formula & case & theory & remark & shortest bond from adsorbate C to surface Mo [Å] & shortest bond from adsorbate O to surface Mo [Å] & C-H bond length within the adsorbate [Å] & C-O bond length within the adsorbate [Å] & O-H bond length within the adsorbate [Å] \\
\hline
CHOH adsorbed on CH$_{2}$CHCH$_{2}$-precovered Mo(110) with 2.7 CH$_{2}$CHCH$_{2}$ per nm² & 1.12 nm² cell & rev-vdW-DF2 & an adsorbed state may be short-lived & 2.15 & 2.31 & 1.12 & 1.49 & 0.98 \\